Computed values

According to r2SCAN+rVV10, Ir(001) on a Na₂O(111) substrate has a spacing of 2.81 Å.

According to r2SCAN+rVV10 with HSE06 band edges, a P4₂/mnm GeO₂(110)/P4̄m2 AlGaAs₂(100) [zincblende (110)] heterostructure has a valence offset (film less substrate) of -2.41 eV and a conduction offset (film less substrate) of -0.41 eV.

According to r2SCAN+rVV10, P6/mmm ZrB₂(112̄0) on a P3̄1m PbSb₂O₆(101̄2) substrate (remark: this method failed a lab check: work of separation) has a work of separation of 3.27 J/m².

According to r2SCAN+rVV10, Fm3̄m CoSi₂(111) on a C2/m Gd₃BiO₃(001) substrate (remark: this method failed a lab check: work of separation) has a work of separation of 1.34 J/m².

At the HSE06 with spin–orbit coupling level, the ZnO/Zn₀.₈₇₅Cd₀.₁₂₅O heterojunction, coherently strained to (0001)-oriented ZnO (remark: this method failed a lab check: barrier for holes) shows a hole barrier from the first layer into the second of -0.053 eV.

According to r2SCAN+rVV10, Mo(110) on a NaF(110) substrate (remark: this method failed a lab check: a work of adhesion's change between two substrates) has a work of separation of 0.80 J/m², a work of adhesion (at most twice the metal's surface energy) of 0.80 J/m² and a contact angle of 140 degrees.

At the r2SCAN with HSE06 band edges level, 6H-SiC(0001̄) contacted by YPd₃ (remark: this method failed its lab check) shows an electron barrier of 0.50 eV and a hole barrier of 2.41 eV.

At the r2SCAN+rVV10 with HSE06 band edges level, C2/m Pt₃Si(101̄) on Fm3̄m CsH(110) (remark: this method failed a lab check: a barrier's change between two metals on one substrate) shows an electron barrier of 0.97 eV and a hole barrier of 2.25 eV.

At the r2SCAN+rVV10 with dielectric-dependent hybrid r2SCAN band edges level, F-43m GaAs(110) on F-43m AlAs(110) shows a valence offset (film less substrate) of 0.68 eV. Experiment gives the interface of GaAs with AlAs a valence band offset of 0.5 eV (GaAs's edge is the higher).

According to r2SCAN with HSE06 band edges, a-HfO₂ with a crystalline Au₃Ta overlayer, with 4.5 O/nm² at the interface (remark: a learned potential made the glass; doubtful) has a hole barrier of 2.569 eV.

According to r2SCAN+rVV10 with HSE06 band edges, P6₃/mmc La(0001) on P4̄m2 HgCdTe₂(112) [zincblende (110)] (remark: this method failed a lab check: a barrier's change between two metals on one substrate) has an electron barrier of -0.52 eV and a hole barrier of 0.95 eV.

At the r2SCAN+rVV10 level, Cd(0001) on a Ru-terminated RuSi(111) substrate shows a work of separation of 2.34 J/m², a work of adhesion (at most twice the metal's surface energy) of 0.92 J/m², a contact angle of 0 degrees and a spacing of 1.96 Å.